First-principles data

[rev-vdW-DF2] one gallium atom incorporated on the titanium sublattice of TiSi at 3.1 Å below the Si/Ti-terminated (210) face, setting with a > c > b, off-site relaxation of Ga (remark: this method missed its lab check on pure metals): substitution energy (Ga taken from gaseous GaH3 minus 3/2 H2, Ti returned to solid Ti) = 1.52 eV, segregation energy (from the like site 5.1 Å deep, negative if this site is favored) = -0.54 eV
[rev-vdW-DF2] Br in place of one Mo atom 4.6 Å below the Si-terminated hexagonal MoSi2(10-11) surface, Br relaxes off the site (remark: this method missed its lab check on pure metals; a host atom moved far off its site): substitution energy (Br taken from gaseous HBr minus ½ H2, Mo returned to solid Mo) = 5.83 eV
[r2SCAN+rVV10 on rescaled rev-vdW-DF2 geometries] In in place of one Ni atom 1.4 Å below the Al-terminated NiAl(100) surface, In relaxes off the site (remark: the same calculation in rev-vdW-DF2 missed its lab check on pure metals; the clean slab may be magnetic; metastable, as the impurity lies over 1 eV lower away from the site): substitution energy (In taken from gaseous InH3 minus 3/2 H2, Ni returned to ferromagnetic solid Ni) = 0.49 eV
[BEEF-vdW on rescaled rev-vdW-DF2 geometries] substitutional Ir at a lattice site 0.7 Å below the stepped Mo(321) surface (remark: the same calculation in rev-vdW-DF2 missed its lab check on pure metals): substitution energy (Ir taken from solid Ir, Mo returned to solid Mo) = -0.46 eV, segregation energy (from the like site 4.0 Å deep, negative if this site is favored) = -0.71 eV
[PBEsol on r2SCAN geometries] substitutional P on the Ta site in amorphous Ta50Si20N30, sample mean, one value per site (remark: not checked against measurements; a learned potential made the glass): substitution energy (against bulk P and bulk Ta) = 1.60 eV
[RPBE on rescaled rev-vdW-DF2 geometries] Sn incorporated at one Si lattice site in the surface plane of NiSi(010) with mixed Ni–Si termination, crystal axes b, a, c in order of increasing length (remark: the same calculation in rev-vdW-DF2 missed its lab check on pure metals): substitution energy (Sn taken from solid α-Sn, Si returned to solid Si) = -0.43 eV, segregation energy (from the like site 5.0 Å deep, negative if this site is favored) = -1.83 eV
[BEEF-vdW on rescaled rev-vdW-DF2 geometries] substitutional Zr at a site 2.2 Å below the Ti(0001) surface (remark: the same calculation in rev-vdW-DF2 missed its lab check on pure metals; magnetic, but relaxed without spin): substitution energy (Zr taken from solid Zr, Ti returned to solid Ti) = 0.27 eV, segregation energy (from the like site 4.5 Å deep, negative if this site is favored) = 0.07 eV
[r2SCAN+rVV10 on rescaled rev-vdW-DF2 geometries] TiN(100) with one Ti at 4.2 Å depth replaced by S (remark: the same calculation in rev-vdW-DF2 missed its lab check on pure metals): substitution energy (S taken from gaseous H2S minus H2, Ti returned to solid Ti) = 7.79 eV
[BEEF-vdW on rescaled rev-vdW-DF2 geometries] Nb-substituted ZrSi2(021) (Si-terminated, one Si → Nb, site depth 5.6 Å), setting with b > a > c, off-site relaxation of Nb (remark: the same calculation in rev-vdW-DF2 missed its lab check on pure metals): substitution energy (Nb taken from solid Nb, Si returned to solid Si) = 1.64 eV
[BEEF-vdW on rescaled rev-vdW-DF2 geometries] Nb-substituted IrSi(011) (Si-terminated, one Si → Nb, site depth 4.5 Å), crystal axes b, a, c in order of increasing length (remark: the same calculation in rev-vdW-DF2 missed its lab check on pure metals; a whole plane shifted sideways, so it may depend on the slab's size): substitution energy (Nb taken from solid Nb, Si returned to solid Si) = 1.27 eV
[r2SCAN+rVV10 on rescaled rev-vdW-DF2 geometries] Sc in place of one Cu atom 3.7 Å below the Cu(110) surface (remark: the same calculation in rev-vdW-DF2 missed its lab check on pure metals): substitution energy (Sc taken from solid Sc, Cu returned to solid Cu) = 0.03 eV
[BEEF-vdW on rescaled rev-vdW-DF2 geometries] Ru_Ta in ε-TaN(10-11) (N termination, site depth 0.6 Å) (remark: the same calculation in rev-vdW-DF2 missed its lab check on pure metals): substitution energy (Ru taken from solid Ru, Ta returned to solid Ta) = 1.88 eV, segregation energy (from the like site 3.7 Å deep, negative if this site is favored) = -2.17 eV
[RPBE on r2SCAN geometries] substitutional In on the Ru site in amorphous Ru50Zr50, sample mean, one value per site (remark: not checked against measurements; a learned potential made the glass): substitution energy (against bulk In and bulk Ru) = 0.43 eV
[RPBE on r2SCAN geometries] substitutional V on the Mo site in amorphous Mo2C, sample mean, one value per site (remark: not checked against measurements; a learned potential made the glass): substitution energy (against bulk V and bulk Mo) = -0.63 eV
[r2SCAN meta-GGA] substitutional In on the Ta site in amorphous Ni50Ta50, sample mean, one value per site (remark: not checked against measurements; a learned potential made the glass; only 2 sites gave a value): substitution energy (against bulk In and bulk Ta) = 0.39 eV
[BEEF-vdW on rescaled rev-vdW-DF2 geometries] substitutional Zr at the Nb site 3.3 Å below the Si-terminated NbSi2(10-12) surface (remark: the same calculation in rev-vdW-DF2 missed its lab check on pure metals): substitution energy (Zr taken from solid Zr, Nb returned to solid Nb) = 0.04 eV, segregation energy (from the like site 4.1 Å deep, negative if this site is favored) = -0.19 eV
[BEEF-vdW on rescaled rev-vdW-DF2 geometries] Mg in place of one Si atom 2.1 Å below the Sc-terminated ScSi(010) surface, axes c < a < b (remark: the same calculation in rev-vdW-DF2 missed its lab check on pure metals): substitution energy (Mg taken from solid Mg, Si returned to solid Si) = 2.19 eV, segregation energy (from the like site 5.4 Å deep, negative if this site is favored) = -0.20 eV
[r2SCAN meta-GGA] substitutional Zr on the W site in amorphous Ru46W28N26, sample mean, one value per site (remark: not checked against measurements; a learned potential made the glass; only 2 sites gave a value): substitution energy (against bulk Zr and bulk W) = -1.94 eV
[r2SCAN+rVV10 on rescaled rev-vdW-DF2 geometries] Pd in place of one Co atom 3.0 Å below the Co/Si-terminated CoSi(100) surface (remark: the same calculation in rev-vdW-DF2 missed its lab check on pure metals; the slab may have a lower magnetic state; the clean slab may be magnetic): substitution energy (Pd taken from solid Pd, Co returned to ferromagnetic solid Co) = 0.55 eV
[RPBE on rescaled rev-vdW-DF2 geometries] substitutional Sc on the Ni site 4.4 Å below the Ni-terminated δ-Ni2Si(100) surface, crystal axes b, a, c in order of increasing length (remark: the same calculation in rev-vdW-DF2 missed its lab check on pure metals; the clean slab may be magnetic): substitution energy (Sc taken from solid Sc, Ni returned to ferromagnetic solid Ni) = 0.23 eV
[RPBE on rescaled rev-vdW-DF2 geometries] substitutional W on the Si site 2.8 Å below the Si/Ti-terminated C54-TiSi2(131) surface, a < b < c setting (remark: the same calculation in rev-vdW-DF2 missed its lab check on pure metals): substitution energy (W taken from solid W, Si returned to solid Si) = 1.52 eV, segregation energy (from the like site 4.6 Å deep, negative if this site is favored) = -0.44 eV
[rev-vdW-DF2] As_Ni defect at a site 3.4 Å under the (100) surface of ferromagnetically ordered Ni (remark: this method missed its lab check on pure metals): substitution energy (As taken from gaseous AsH3 minus 3/2 H2, Ni returned to ferromagnetic solid Ni) = -1.31 eV, segregation energy (from the like site 5.2 Å deep, negative if this site is favored) = 0.02 eV
[RPBE on rescaled rev-vdW-DF2 geometries] Pd in place of one Al atom 5.4 Å below the Al-terminated Al3Ti(110) surface (remark: the same calculation in rev-vdW-DF2 missed its lab check on pure metals): substitution energy (Pd taken from solid Pd, Al returned to solid Al) = -0.21 eV
[r2SCAN meta-GGA] Na on Ta's site in amorphous Ta4N, mean over sites (remark: not checked against measurements; a learned potential made the glass): substitution energy (against bulk Na and bulk Ta) = 2.75 eV
[rev-vdW-DF2] substitutional Zr at the Al site 2.1 Å below the Al/Ru-terminated RuAl(110) surface (remark: this method missed its lab check on pure metals): substitution energy (Zr taken from solid Zr, Al returned to solid Al) = -0.19 eV, segregation energy (from the like site 4.2 Å deep, negative if this site is favored) = -0.10 eV
[rev-vdW-DF2] substitutional W at a site 4.4 Å below the Ru(10-11) surface (remark: this method missed its lab check on pure metals): substitution energy (W taken from solid W, Ru returned to solid Ru) = -0.27 eV